First-principles data

crystal  system  functional  distance from N to In (the nearest In) [Å]  stretching force constant between N and In (the nearest In) [eV/Å²]  distance from N to In (the 2nd to 3rd nearest In) [Å]  stretching force constant between N and In (the 2nd to 3rd nearest In) [eV/Å²]  distance from N to In (the 4th nearest In) [Å]  stretching force constant between N and In (the 4th nearest In) [eV/Å²]
cubic In2O3  N dopant on an O site, charge -1  DFT (PBEsol)  2.10  9.6  2.14  7.5  2.16  6.9